Q: What does DFT-r2SCAN give for an O atom (bonded to 2 In and 1 Ga; 3.40 Å from the defect) at an O vacancy (charge 0; the missing O was bonded to 3 In; nearest metals In at 1.7 Å, In at 1.9 Å, In at 2.0 Å, Zn at 3.1 Å and Zn at 3.4 Å) in amorphous InGaZnO4 of low density (4.75 g/cm³) (remark: not checked against measurements; a learned potential made the glass; with the core hole its sign may differ)?
A: The O 1s BE shift (initial state only) vs. mean O BE of the defect-free film is -0.67 eV and the initial-state O 1s core-level binding energy shift relative to the same atom in the defect-free structure is -0.18 eV.